At the optB88-vdW//rev-vdW-DF2 level, the elementary step *CH3C(O)2CHC(CH3)O → *acac + *O over Ru(10-15) (acac: acetylacetonate) (remark: the same calculation in rev-vdW-DF2 missed its lab check) shows an activation barrier from the adsorbed reactant of 0.50 eV.
At the rev-vdW-DF2 level, the SiO* ⟶ O* + Si* dissociation on the Si-terminated (110) facet of Mo5Si3 (remark: this method missed its lab check) shows an activation barrier from the adsorbed reactant of 0.41 eV and an energy of the transition state relative to the gas-phase reactant of -1.91 eV.
According to optB88-vdW//rev-vdW-DF2, the dissociation of adsorbed HCO into adsorbed CH and O on Mo/Si-terminated tetragonal MoSi2(110) (remark: the same calculation in rev-vdW-DF2 missed its lab check) has an activation barrier from the adsorbed reactant of 0.42 eV.
According to rev-vdW-DF2, Ir(C2H5)F5(ads) → IrF5(ads) + C2H5(ads) on Ir(111) (remark: this method missed its lab check; only an estimate, as no saddle converged) has an activation barrier from the adsorbed reactant of 1.49 eV.